Q: What does DD-r2SCAN give for interstitial Fe in 4H-SiC (net spin moment: 2 μB for charge 0, 1 μB for charge -1)?
A: The (0/-) CTL above the VBM is 2.80 eV and the (0/-) CTL below the CBM is 0.70 eV.

Q: What does hybrid DFT (HSE06) give for Ga/Nb co-doped tetragonal ZrO2 (P42/nmc) with 12.5% Ga and 12.5% Nb on the cation sites (cell and ions relaxed to zero stress, single Zr24Ga4Nb4O64 SQS cell) (remark: not checked against measurements; the tetragonal cell is distorted, and is tetragonal only on average; the cell is held, and may deform if free)?
A: The orientationally averaged ε∞ is 4.69.

Task: estimate the rev-vdW-DF2 result for CH3CH2CH2CH adsorbed on CoSi(100) exposing both Co and Si atoms.
Answer: shortest C–Si bond length between adsorbate and surface 1.86 angstrom, shortest C–Co bond length between adsorbate and surface 2.02 angstrom, shortest H–Co bond length between adsorbate and surface 1.68 angstrom, longest C-C bond length in the adsorbate 1.53 angstrom and C–H bond length in the adsorbate 1.21 angstrom

Q: What does hybrid DFT (HSE06) give for oxygen vacancy near the a-SiO2/a-InGaZnO4 interface (model 2) (0.5 Å into the amorphous InGaZnO4 from interface 2, total charge +2, reaction: H in the O vacancy + H on a nearby anion → the vacancy + H2) (remark: one path at one site in one model; an end point may not be fully relaxed; the path dips below its end; not checked against measurements)?
A: The reaction energy is 0.04 eV.

Q: What does LAK with a full core hole on r2SCAN geometries give for the O atom (of those within 4 Å) whose 1s level changes most at an O vacancy (charge +2) in amorphous InGaZnO4 (remark: such values missed their lab check; a learned potential made the glass; some sites include a lasting rearrangement of the glass)?
A: The shift of the onset of the O K-edge absorption (relative to the same atom without the defect, mean over the 6 sites where it's bonded to 1 In, 1 Ga and 1 Zn) is -0.21 eV, the shift of the onset of the O K-edge absorption (relative to the same atom without the defect, mean over the 9 sites where it's bonded to 1 In, 1 Ga and 2 Zn) is 0.06 eV, the site-averaged O K-edge onset shift ΔE_onset for O bonded to 1 In and 2 Zn (3 sites, relative to the same atom in the defect-free cell) is -0.12 eV, the 64-site average of the O K-edge NEXAFS centroid shift with respect to the same atom in the defect-free cell is -0.12 eV, the shift of the intensity-weighted mean energy of the oxygen K-edge absorption from the same atom's defect-free value, minimum over 64 sites is -0.77 eV and the defect-induced shift of the O K-edge XAS centroid for the same atom (highest of 64 sites) is 0.62 eV.

Q: What does RPBE//rev-vdW-DF2 give for the loss of one H atom from adsorbed CH3N(CH3)CH2CHN(C)CH3 to the Al/Co-terminated CoAl(110) surface, leaving CH3N(CH2)CH2CHN(C)CH3* and H* (remark: not checked against measurements)?
A: The energy of reaction with all species adsorbed separately is -0.14 eV.

Task: estimate the r2SCAN+rVV10 result for a shorted capacitor of polar (Pca21) Hf0.5Zr0.5O2 (001) between Ti-ended TiN(111) electrodes (8 cation planes thick, ordered alloy, at -2% biaxial strain, rock-salt TiN strained to fit the film, abrupt single-domain model, polarization counted from cubic fluorite, planes counted from the interface that the polarization points away from) (remark: not checked against measurements).
Answer: mean Bader charge per cation in cation plane 7 2.62 e and mean Bader charge per cation in cation plane 8 1.84 e

Task: estimate the HSE06 on r2SCAN geometries result for the intrinsic stacking fault on (111) in GaAs (F-43m, cubic) (in-plane biaxial strain of +2% (positive = tensile), periodic array with 45 Å spacing) (remark: not checked against measurements).
Answer: calculated band gap of the perfect crystal 0.952 eV

Q: What does CCSD(T)//ωB97X-D3(BJ) give for the gas-phase ion-pair formation e⁻ + W(O)Me → WO⁺ + CH3⁻ + e⁻ (remark: not checked against measurements)?
A: The 0 K thermochemical threshold energy is 10.44 eV.

Task: estimate the HSE06 ΔSCF on r2SCAN+rVV10 geometries result for an Al atom (in CH4Al; bonded to H and C, and to 2 O of the surface) of reacted AlMe (turned into CH4Al (with H from the slab, on O)) on hydroxylated (0001) surface of α-Al2O3 with a bridging OH density of 15.3 nm⁻² (adsorbed at a surface density of 0.73 × 10¹⁴ per cm²) (remark: not checked against measurements; other products may be lower).
Answer: core-level Al 2p3/2 binding-energy shift (relative to Al bonded to C in gaseous AlMe) -3.41 eV

Q: What does DD-PBE0 give for H_i in a-In-Ga-Zn-O (In:Ga:Zn = 1:3:2) (N = 168 atoms, sample 4) (remark: a learned potential made the glass; the activation energy is too high, to judge by measurements)?
A: The migration energy for long-range transport measured from the global-minimum site, charge state +1 is 1.32 eV.

Q: What does transition-state theory on HSE06-D3(BJ)//r2SCAN+rVV10 give for butyl(dimethylamino)dimethylsilane adsorbed on amorphous Si3N4 with 4.3 NH2 and 4.3 NH per nm² (2.33 nm² cell) (remark: not checked against measurements; one patch of a glass that a learned potential made; the slab has a lower form)?
A: The Arrhenius activation energy of molecular desorption at 250 °C is 0.81 eV, the 150 °C rate constant for desorption as the intact molecule, as log10(k/s⁻¹) is 9.5, the 250 °C rate constant for desorption as the intact molecule, as log10(k/s⁻¹) is 11.4 and the 350 °C rate constant for desorption as the intact molecule, as log10(k/s⁻¹) is 12.6.

Q: What does PBE0-D3(BJ)//ωB97X-D3(BJ) give for the gas-phase dissociation c-C4H7F → C4H7 (SMILES [CH]1CCC1) + F (parent molecule: fluorocyclobutane) (remark: not checked against measurements)?
A: The BDE at 0 K is 4.82 eV.

Q: What does r2SCAN+rVV10 give for the etch step (*O)TiF3 + HF(g) → *OH + TiF4(g) (HF breaking the last Ti-O back bond; once the site has reacted with 2 HF; Ti in place of the reacting Si atom; the site also has a dative bond to *OH) on α-cristobalite SiO2(101) with 4.9 single silanols per nm² (1.63 nm² cell)?
A: The bond length d_O–H in the product for the bond formed in the reaction is 0.97 angstrom.

Task: estimate the LAK result for ScPt2Si (Cmcm) (r2SCAN structure, axes a < c < b).
Answer: Sharvin conductance per unit area through the (111) plane 0.417 ×10¹⁵ S/m²

Task: estimate the DFT-PBEsol result for an SnS-type monolayer of GeS (at +1% biaxial strain, relaxed from a polar start) (remark: not checked against measurements).
Answer: 2D membrane stress in the armchair (AC) direction (+ tensile, − compressive) 0.49 N/m and zigzag 2D stress σ_zig (positive = tensile) 0.78 N/m